First-principles data

Q: What does r2SCAN ΔSCF on r2SCAN+rVV10 geometries give for a Cl atom (in ClSb; bonded to Sb) of the adsorbed product of the step O-H* + O-SbCl2* → (O)2SbCl* + HCl (earlier: SbCl3 binds at O-H and loses Cl as HCl) on am-SiO2 with a surface OH concentration of 4.1 per nm² (coverage 0.69 per nm²) (remark: its lab check passed, but had no case like this; one small patch, and a learned potential made the glass; the surface is metastable, as it has a lower form; the product may have lower forms; less sure, as electrons probably drifted into a level that the hole pulls down)?
A: The core-level Cl 2p3/2 binding energy (from the vacuum level of the adsorbate-free surface, calibrated to one measured line) is 204.97 eV.

Task: estimate the DFT-r2SCAN result for a Ga atom (with a share of the trapped electrons; neighbours O at 1.90, 1.94 and 2.01 Å; H at 2.07 Å; nearest metal Ga at 2.49 Å; 1.44 Å from the defect) at an O vacancy holding one H (charge -1; as H on metal; the missing O was bonded to 3 Ga; nearest metals Ga at 1.4 Å, Ga at 1.7 Å, Ga at 2.1 Å, Ga at 3.1 Å and Ga at 3.5 Å) in amorphous Ga2O3 (remark: a learned potential made the glass; metals trap two of the electrons).
Answer: gain of s electrons in the atom's sphere (relative to the same atom without the defect) 0.12

Task: estimate the harmonic transition-state theory on optB88-vdW//rev-vdW-DF2 result for the CH3OH* → CH3O* + H* step on the (0001) facet of Ru precovered with 1.3 DMPD per nm² (1.59 nm² cell, dmpd: 2,4-dimethylpentadienyl) (remark: the same calculation in rev-vdW-DF2 missed its lab check on clean surfaces' barriers).
Answer: log10 of the forward rate constant in s⁻¹ (200 °C) 9.4, log10 of the forward rate constant in s⁻¹ (300 °C) 10.0, log10 of the forward rate constant in s⁻¹ (400 °C) 10.4 and log10 of the backward rate constant in s⁻¹ (300 °C, per site at unit coverages) 4.5

Q: What does HSE06 on r2SCAN+rVV10 geometries give for antipolar orthorhombic (Pbca) ZrO2 with Ge on 3.12% of the cation sites and Sn on 3.12% of the cation sites (stress-free, one quasi-random Zr30GeSnO64 cell) (remark: not checked against measurements)?
A: The calculated band gap (counting any defect levels) is 5.01 eV.

Task: estimate the DD-RSH-CAM result for Gd on Be's site in wurtzite BeO [P63mc] (remark: an unsure finite-size correction; the host's gap may be too wide; this method missed its lab check; 4f levels left out).
Answer: transition level above valence band (-3/-5) 10.98 eV and transition level below conduction band (-3/-5) 0.69 eV

Q: What does HSE06 on r2SCAN geometries give for an extra Ru atom in porous organosilicate glass (SiCOH) with two methyl groups to three Si (charge 0, mean over cells) (remark: not checked against measurements; the glass is a bond-switching model; an electronic state is unsure; a saddle is unconfirmed; a lower path may be missing)?
A: The barrier to migrate 10 Å from its lowest site is 2.14 eV.

Task: estimate the ωB97M-V/SMD//B3LYP-D4 with no outer waters result for the aqueous [Hf(C6H8N3O2)(OH)3(H2O)] complex (capped octahedral, singlet, ligand bound by 1 amine N, 1 carboxyl O and 1 ring N, protonated at ring N; ligand, in any protonation state: L-histidinate).
Answer: Wiberg bond order from Hf to the ligand's carboxyl O 0.42, Wiberg bond order from Hf to the ligand's amine N 0.34, Wiberg bond order from Hf to the ligand's ring N 0.34, lowest Wiberg bond order from Hf to hydroxide 0.75, highest Wiberg bond order from Hf to hydroxide 0.78 and Wiberg bond order from Hf to water 0.28

Q: What does HSE06 + one-dimensional multiphonon theory give for C on O's site in alpha-Al2O3 [R-3c] (net spin 1 μB at charge +3 and 0 μB at charge +2) (remark: it has rearranged away from the named sites; the repulsion is overstated; such values missed their lab check badly, and real capture can be far faster)?
A: The direct multiphonon capture cross-section at 300 K (hole capture at charge +2) is 1.3e-21 cm², the direct multiphonon capture cross-section at 150 K (hole capture at charge +2) is 3.3e-23 cm², the direct multiphonon capture cross-section at 450 K (hole capture at charge +2) is 8.3e-21 cm², the direct multiphonon capture coefficient at 300 K (hole capture at charge +2) is 1.1e-14 cm³/s and the activation energy of the capture cross-section near 300 K (hole capture at charge +2) is 0.12 eV.

Q: What does r2SCAN on r2SCAN+rVV10 geometries give for an F atom (bonded to Hf; one of 2 alike) of intact adsorbed HfF4 on hydroxylated monoclinic ZrO2(-111), with 4.5 bridging OH per nm² (coverage 0.75 per nm²) (remark: a bond of the surface opens)?
A: The Bader charge of F (ground state) is -0.70 e, the Bader charge of F (with the core hole, counting its charge) is 0.05 e and the adsorbate's gain of Bader electrons with the core hole (which overstates the charge transfer) is 0.20.

Q: What does optB88-vdW//rev-vdW-DF2 give for the dissociation of adsorbed N2O into adsorbed NO and N on the Rh(111) surface precovered with 1.9 MeCp ligands per nm² (1.57 nm² cell) (remark: the same calculation in rev-vdW-DF2 missed its lab check on clean surfaces' barriers; the clean surface's cell may differ in width)?
A: The energy of the transition state less that on the clean surface, both relative to the gas is -0.13 eV.

Q: What does HSE06 on r2SCAN geometries give for an In atom (bonded to 6 O at 2.12 to 2.37 Å) in amorphous indium zinc oxide with an atomic In:Zn ratio of 1:3 (defect-free, quenched sample 5) (remark: such values missed their lab check, which had only other elements; a learned potential made the glass)?
A: The quadrupole coupling C_Q of ¹¹⁵In is 139 MHz.

Q: What does RPBE//r2SCAN+rVV10 give for the reaction Si-H* + Ta(OEt)5 → Si-Ta(OEt)4* + EtOH (ligand exchange on a hydrogen-ended surface) on Si(100)-2×1 slab with the dangling bond of every dimer atom saturated by one H (1.18 nm² cell) (remark: not checked against measurements; crowded by its periodic images)?
A: The activation barrier (from the adsorbed state) is 1.46 eV, the transition-state energy (relative to the separated reactants) is 2.22 eV and the reverse barrier (from the adsorbed products) is 0.37 eV.

Q: What does r2SCAN+rVV10 give for the TiC(100)-supported Pd_2 cluster (bare support) (lowest flat-lying form)?
A: The shortest Pd-Pd distance within the cluster is 2.76 Å, the shortest distance to a surface C atom is 1.96 Å, the net Bader charge on the cluster is -0.37 e, the net Hirshfeld spin moment on the cluster is 0.0 μB and the adhesion energy against the free cluster frozen in this shape (positive if bound) is 6.22 eV.

Q: What does CCSD(T)//ωB97X-D3(BJ) give for the gas-phase dissociative electron attachment e⁻ + AlMe2(dmae) → AlMe2 + dmae⁻ (dmae: 2-dimethylaminoethoxo) (remark: not checked against measurements)?
A: The thermochemical threshold energy at 0 K is 4.20 eV.

Q: What does PBEsol on HSE06 geometries give for a nearest-neighbor Al_Sn–Sb_Sn pair in rutile tin dioxide [P4_2/mnm] (charge +1, spin 1/2, about C1 symmetry, nucleus: Sn with 6 O at 2.06 to 2.10 Å, 4.85 Å from the atom with the most spin) (remark: the isotropic part lacks core polarization)?
A: The isotropic ¹¹⁹Sn hyperfine coupling a is 20.9 MHz and the axial ¹¹⁹Sn hyperfine coupling b (A∥ = a + 2b) is -0.40 MHz.

Task: estimate the optB88-vdW//rev-vdW-DF2 result for Co(tmeda)Cl2 adsorbed on Si-terminated CoSi2(111) precovered with 5.4 CH3 per nm² (1.49 nm² cell, tmeda: tetramethylethylenediamine) (remark: the same calculation in rev-vdW-DF2 missed its lab check on clean surfaces; the surface itself rearranges; an adsorbed state may be short-lived; the clean surface was searched harder than the layer).
Answer: change in adsorption energy from the clean surface (positive if weaker) 0.09 eV